DFT results

Within DD-PBE0 on HSE06 geometries, Hf-site Sc in ordered Hf0.5Zr0.5O2 (Pc, no. 7) (polar orthorhombic phase, Hf and Zr in alternate (001) planes, charge 0, spin 1/2, about C1 symmetry, nucleus: Zr with 7 O at 2.02 to 2.27 Å, 2.27 Å from the atom with the most spin) (remark: a lower, rearranged state exists; the isotropic part is numerically unsure by about 3 MHz; the isotropic part lacks core polarization) is found to have an isotropic ⁹¹Zr hyperfine coupling a of 7.71 MHz. Ga on Zr's site next to interstitial F in monoclinic ZrO2 (P21/c) (charge -1, spin 1/2, about C1 symmetry, nucleus: Zr with 7 O at 2.09 to 2.29 Å and 1 F at 2.15 Å, 2.22 Å from the atom with the most spin) was studied in PBEsol on HSE06 geometries (remark: this charge is never the stable one; the isotropic part is numerically unsure by about 3 MHz; the isotropic part lacks core polarization), where its isotropic ⁹¹Zr hyperfine coupling a equals 9.79 MHz.